According to HISS, a near-interface O vacancy complexed with 2 F atoms at o-Hf0.5Zr0.5O2(100)/a-Al2O3 (0.0 Å deep in a-Al2O3, measured from interface 1) (remark: one site in one model; includes a wider rearrangement of the stack; not checked against measurements) has a binding energy (positive if bound) relative to 2 free F atoms (charge +1 before and after) of 8.52 eV.

At the optB86b-vdW on r2SCAN geometries level, an interstitial cadmium atom (Cd_{i}) in Ta5N6 (space group P6_3/mcm) (remark: not checked against measurements) shows a solution energy (against bulk Cd) of 4.28 eV.

At the PBEsol on r2SCAN+rVV10 geometries level, a shorted capacitor of polar (Pca21) Hf0.5Zr0.5O2 (001) between O-ended IrO2(100) electrodes (8 cation planes thick, ordered alloy, rutile IrO2 strained to fit the film, abrupt single-domain model, polarization counted from cubic fluorite, with 1/2 O added and 1/2 H added for each outermost cation at its top interface, at the top electrode) (remark: the same calculation in r2SCAN+rVV10 missed its lab check; sensitive to spin; includes any change in the interface's bonding) shows a change in the electron barrier on polarization switching (pointing away from the electrode minus toward it) of 0.06 eV.

At the ωB97M-V//ωB97X-D3(BJ) level, the gas-phase reaction SiCl4 + PH3 → PH2SiCl3 + HCl (remark: this method missed its lab check on activation energies) shows an activation enthalpy at 298 K (from separated reactants, singlet path) of 184.0 kJ/mol.

According to PBEsol on HSE06 geometries, Ge on Zr's site next to Sr on Zr's site in monoclinic ZrO2 (space group P21/c) (charge -1, spin 1/2, about C1 symmetry, nucleus: Zr with 7 O at 2.07 to 2.21 Å, 2.16 Å from the atom with the most spin) (remark: this charge is never the stable one; the isotropic part is numerically unsure by about 3 MHz; the isotropic part lacks core polarization) has an isotropic ⁹¹Zr hyperfine coupling a of 5.61 MHz.

According to r2SCAN with half a core hole, an O atom (neighbours Ga at 1.84 Å (which has 4 O), Ga at 1.88 Å (4 O), Ga at 1.98 Å (5 O), In at 2.53 Å (6 O); 2.4 Å from the defect) at an O vacancy (charge +2; the missing O was bonded to 1 In, 2 Ga and 1 Zn; nearest metals In at 2.1 Å, Zn at 2.3 Å, Ga at 2.4 Å, Ga at 2.4 Å and In at 2.8 Å) in amorphous phase of In-Ga-Zn-O with 1:3:2 cation stoichiometry (1 eV line broadening, absolute energy scale set by the measured peak of ZnO) (remark: such values missed their lab check; a learned potential made the glass) has an onset of the O K-edge absorption (where the cross-section reaches 0.25 Mb) of 533.27 eV, a centroid of the O K-edge absorption (over 528 to 548 eV) of 539.46 eV, a peak energy of the O K-edge absorption (1st of 3 peaks) of 535.2 eV, a peak energy of the O K-edge absorption (2nd of 3 peaks) of 538.2 eV and a peak energy of the O K-edge absorption (3rd of 3 peaks) of 542.8 eV.

According to PBEsol, the band of the twist of CH2 bonded to C and Ru (mixed with the rock of CH2 bonded to C and Ru; the lower in wavenumber of 2 such; one mode per cell) at the reacting site after the step Ru(dmbd)(CO)3 → Ru(dmbd)(CO)2* + CO (dmbd = 2,3-dimethylbutadiene) on β-Si3N4(0001) (NH2: 6.0 nm⁻², NH: 6.0 nm⁻²) (1.5 nm² supercell) (remark: such values missed their lab check in r2SCAN+rVV10; the product may have lower forms) has a harmonic wavenumber of 756 cm-1.

According to PBEsol on HSE06 geometries, molybdenum at a substitutional site (MoGe) in diamond-cubic Ge (at the measured lattice, charge 0, spin 1, about Td symmetry, nucleus: Ge with 3 Ge at 2.45 Å and 1 Mo at 2.49 Å, 2.49 Å from the atom with the most spin, mean of 4 alike) (remark: the isotropic part lacks core polarization) has an isotropic ⁷³Ge hyperfine coupling a of 12.5 MHz and an axial ⁷³Ge hyperfine coupling b (A∥ = a + 2b) of 0.60 MHz.

According to binary-encounter-Bethe (BEB) theory on G0W0 levels//ωB97X-D3(BJ), gaseous YH3 (name: yttrium trihydride) (remark: not checked against measurements) has a total electron-impact ionization cross section at 10 eV of 0.155 Å², a total electron-impact ionization cross section at 12 eV of 1.23 Å², a total electron-impact ionization cross section at 15 eV of 2.83 Å², a total electron-impact ionization cross section at 20 eV of 4.65 Å², a total electron-impact ionization cross section at 30 eV of 6.32 Å² and a total electron-impact ionization cross section at 50 eV of 7.13 Å².

At the LC-ωPBE-D3(BJ)/SMD//B3LYP-D4 level, the aqueous cleavage of the Si-O bond of Si(OH)3-OGe(OH)3 (a cluster model of SiGe's oxide) by HF2⁻ with NH4⁺ (with 3 extra water molecules treated explicitly, 1 mol L⁻¹ preassembled etchant, via an associative pathway) (remark: this method missed its lab check) shows a Gibbs energy of the reactant complex relative to the separated reactants (25 °C) of 2.4 kJ/mol, a Gibbs energy of the first transition state relative to the separated reactants (Si-F forms, 25 °C) of 47.4 kJ/mol, a Gibbs energy of the first intermediate relative to the separated reactants (adduct, 25 °C) of 29.1 kJ/mol, a Gibbs energy of the second intermediate relative to the separated reactants (adduct, 25 °C) of 36.9 kJ/mol and a Gibbs energy of the product complex relative to the separated reactants (25 °C) of 7.0 kJ/mol.

At the rev-vdW-DF2 level, the reaction Rh(hfac)(CO)2* → Rh(CO)2* + hfac* on Rh(211) precovered with 5.6 Al per nm² (1.78 nm² cell, hfac: hexafluoroacetylacetonate) (remark: DFT didn't follow the whole path) shows a Rh-O distance in the transition state (breaking bond) of 2.60 Å, a magnitude of the transition state's imaginary frequency (rigid slab) of 51 cm-1, a net Bader charge on the adsorbate in the transition state of -2.47 e and a zero-point correction to the forward barrier of -0.09 eV.

According to r²SCAN, aluminum on the silicon sublattice at the Si-core 30° Shockley partial dislocation in SiC (space group F-43m) (Burgers vector 1/6⟨112⟩, line along ⟨110⟩, glide plane (111), core structure: glide set, with its core atoms paired along the line, one defect per 12.3 Å of line) (remark: this method missed its lab check in Si) has a binding energy to the dislocation (positive if they attract, Fermi level 0.49 eV above the valence band) of 1.46 eV and a binding energy to the dislocation (positive if they attract, Fermi level 1.72 eV above the valence band) of 0.43 eV.

According to r2SCAN-D4//ωB97X-D3(BJ), the gas-phase dissociation Ti(OMe)4(AsH3) → Ti(OMe)3(AsH3) + OCH3 (remark: not checked against measurements) has a bond dissociation energy at 0 K of 4.19 eV.

At the optB88-vdW//rev-vdW-DF2 level, AlH(N(CH3)2)2 adsorbed on Al-terminated Ni2Al3(10-11) (remark: the same calculation in rev-vdW-DF2 missed its lab check on binding energies) shows a harmonic free energy of adsorption at 10 Pa (200 °C) of -1.73 eV, a harmonic free energy of adsorption at 10 Pa (300 °C) of -1.41 eV and a harmonic free energy of adsorption at 10 Pa (400 °C) of -1.10 eV.

At the r2SCAN+rVV10 level, the reaction O-AlMe(OiPr)* + OH → O-Al(OiPr)(CH2)* + H2O (hydrogen abstraction by a radical; following O-H* + AlMe2(OiPr) → O-AlMe(OiPr)* + CH4; the grafted Al is bonded to one O and one OH of the surface) on SiO2(101) (α-cristobalite, 4.9 single silanols/nm²) (1.63 nm² surface cell) shows a change in the cell's outward dipole (after the step, with any gaseous product gone, from the surface before the step) of 0.08 e Å.

According to r2SCAN on r2SCAN+rVV10 geometries, a W atom (in C12H30N4W; bonded to 4 N, and to 2 O of the surface) of reacted W(NtBu)2(NMe2)2 (turned into C12H31N4OW (with OH from the slab, on Hf and O)) on hydroxyl-covered monoclinic HfO2(-111) with OH densities of 2.3 nm⁻² (terminal) and 2.3 nm⁻² (bridging) (θ = 0.57 nm⁻²) (remark: other products may be lower) has a Bader charge of W (ground state) of 2.57 e, a Bader charge of W (with the core hole, counting its charge) of 2.29 e and an adsorbate's gain of Bader electrons with the core hole (which overstates the charge transfer) of 0.30.

According to r2SCAN with semicore states, an In atom (bonded to 6 O at 2.08 to 2.55 Å) in amorphous phase of In-Ga-Zn-O with 2:3:1 cation stoichiometry (quenched structure 3, no defects) (remark: such values missed their lab check, which had only other elements; a learned potential made the glass) has a quadrupole coupling C_Q of ¹¹⁵In of 136 MHz.

At the HSE06 level, Re on Al's site in wurtzite AlN (space group P63mc) (net spin 1 μB at charge +3 and 2 μB at charge +2) (remark: such values missed their lab check) shows a relaxation energy (charge +3, from the geometry of charge +2) of 0.74 eV, a Huang Rhys factor (charge +3, from the geometry of charge +2) of 12, an effective phonon energy (charge +3, along the +3/+2 configuration coordinate) of 55 meV, a relaxation energy (charge +2, from the geometry of charge +3) of 0.77 eV, a Huang Rhys factor (charge +2, from the geometry of charge +3) of 12 and an effective phonon energy (charge +2, along the +3/+2 configuration coordinate) of 54 meV.

At the r²SCAN level, a carbon–nitrogen defect pair (CO–NO) in sapphire (Al2O3) (charge 0, C1 symmetry, local vibrational mode: the only one) (remark: its lab check passed, but had no case like this) shows a harmonic wavenumber of 955 cm-1, a harmonic wavenumber (¹³C in place of ¹²C at the defect's C) of 933 cm-1 and a harmonic wavenumber (¹⁵N in place of ¹⁴N at the defect's N) of 951 cm-1.

At the r2SCAN ΔSCF level, the amorphous phase of In-Ga-Zn-O with 1:4:1 cation stoichiometry (quenched structure 6, no defects) (remark: such values missed their lab check; a learned potential made the glass) shows a change in the mean binding-energy difference O 1s less In 3d (relative to crystalline In2O3) of 0.31 eV, a change in the mean binding-energy difference O 1s less Ga 2p (relative to crystalline β-Ga2O3) of -0.11 eV and a change in the mean binding-energy difference O 1s less Zn 2p (relative to crystalline ZnO) of -0.10 eV.

At the ωB97X-D3(BJ) level, the transition state of the gas-phase protolysis SiH3N(CH3)2 + (CH3)3CNH2 → SiH3NHC(CH3)3 + HN(CH3)2 (singlet path) shows a magnitude of the imaginary frequency of 1314 cm-1 and a total Hirshfeld charge on the first reactant's atoms of -0.01 e.

At the r²SCAN level, ZrN (space group Fm-3m) (under a constant hydrostatic pressure of 8 GPa, in tension along [100], other stresses relaxed, stress and strain counted from the hydrostatic state) (remark: past the first instability in r2SCAN) shows a transverse strain (perpendicular to the load and to [010], at 10% tensile strain) of -1.4 %, a transverse strain (perpendicular to the load and to [010], at 12.5% tensile strain) of -1.7 %, a transverse strain (perpendicular to the load and to [010], at 13.4% tensile strain) of -1.9 %, a transverse strain (perpendicular to the load and to [010], at 15% tensile strain) of -2.1 % and a transverse strain (perpendicular to the load and to [010], at 17.5% tensile strain) of -2.4 %.

At the r2SCAN+rVV10//rev-vdW-DF2 level, the reaction Ir(acac)3* → Ir(acac)2* + acac* on Ir(111) precovered with 3.7 CH3 per nm² (1.61 nm² cell, acac: acetylacetonate) (remark: the same calculation in rev-vdW-DF2 missed its lab check on clean surfaces' barriers; DFT didn't follow the whole path) shows an activation barrier from the adsorbed reactant of 1.46 eV.

At the r2SCAN+rVV10 level, Y-substituted polar orthorhombic Hf0.5Zr0.5O2 with Y on 12.5% of cation sites and 3.12% of the O sites vacant to compensate it ((001)-oriented film at -2% epitaxial strain, biaxial, one Hf14Zr14Y4O62 special quasirandom structure, uniform switching through the t-phase) (remark: not checked against measurements; the reversed state isn't stable) shows a barrier to reach the tetragonal phase of 14.8 meV per formula unit.

According to a mean-field microkinetic model on rev-vdW-DF2 (worse than guessing on published processes), the thermal ALD cycle RuH2(PF3)4 / purge / HCOOH / purge for Ru on Ru(0001) (doses: 10 Pa for 2 s then 100 Pa for 10 s, with 5 s purges) (remark: this model missed its lab check; no growth of Ru; that may be false, as this functional puts deposition too far uphill; not yet steady; a gap in growth may be false, as a full layer can jam in the model) has a net Ru growth per cycle (200 °C) of 0.0089 atoms/nm².

According to rev-vdW-DF2, SnS2 (space group P-3m1) (1T, uniaxial stress, tensile along [2-1-10], other stress components fully relaxed) (remark: the same calculation in r2SCAN+rVV10 missed its lab check; in r2SCAN+rVV10 an instability sets in before the peak) has an ideal tensile strength (first peak of the true stress) of 10.7 GPa.

At the r2SCAN+rVV10 level, the reaction O-SnBr3* + H2O → O-SnBr2(OH)* + HBr (co-reactant's ligand exchange; following O-H* + SnBr4 → O-SnBr3* + HBr; the grafted Sn is bonded to one O and one OH of the surface) on hydroxylated wurtzite ZnO(0001) surface with a bridging OH density of 5.6 nm⁻² (surface cell area 1.08 nm²) (remark: other bonds change too; the polar slab has an unscreened field; the reference surface relaxed to a lower form) shows a zero-point correction to the reaction energy (from the separated reactants to the separated products) of -0.01 eV.

According to HSE06, titanium-site silver (AgTi) in rutile TiO2 (charge 0, spin 1/2, about D2h symmetry, nucleus: O with 2 Ti at 1.92 to 2.01 Å and 1 Ag at 2.01 Å, 2.01 Å from the atom with the most spin, mean of 4 alike) (remark: this charge is never the stable one) has a net p spin on the atom (in its PAW sphere) of 0.032 electrons.

At the PBEsol on r2SCAN geometries level, molybdenum hopping between interstitial positions in ZrSi2 (space group Cmcm) (lattice parameters ordered b > a > c) (remark: not checked against measurements) shows a migration barrier (within the (010) plane) of 2.99 eV, a upper bound on the migration barrier (in all three dimensions) of 5.49 eV and a solution energy at the highest saddle (against bulk Mo) of 4.57 eV.

At the HSE06 level, Al on Sn's site in rutile SnO2 (space group P42/mnm) (net spin 2 μB at charge +1 and 1 μB at charge 0) shows a mass-weighted displacement ΔQ between the charge states (+1/0) of 3.10 amu^½ Å and a largest displacement of an atom between the charge states (+1/0) of 0.18 Å.

According to r2SCAN on HSE06 geometries, lanthanum-site manganese (MnLa) in hexagonal La2O3 (space group P-3m1) (charge -1, spin 5/2, about C3v symmetry, nucleus: O with 5 La at 2.43 to 2.81 Å, 3.4 Å from the atom with the most spin, mean of 3 alike) has a quadrupole coupling eQVzz/h of ¹⁷O of 1.02 MHz and a net spin on the atom (in its Voronoi cell) of 0.012 electrons.

According to LAK ΔSCF on r2SCAN geometries, the O atom (of those within 4 Å) whose 1s level changes most at an O vacancy (charge +2) in a-InGaZnO4 (cooling rate 270 K/ps) (remark: not checked against measurements; a learned potential made the glass; without the cell's charged background, about 0.2 eV higher per unit of positive charge; some sites aren't minima in HSE06; some sites include a lasting rearrangement of the glass) has a core-level O 1s binding-energy shift (relative to its element's mean in the defect-free film, mean over 34 sites) of 0.60 eV, a core-level O 1s binding-energy shift (relative to its element's mean in the defect-free film, lowest of 34 sites) of -0.99 eV and a core-level O 1s binding-energy shift (relative to its element's mean in the defect-free film, highest of 34 sites) of 1.42 eV.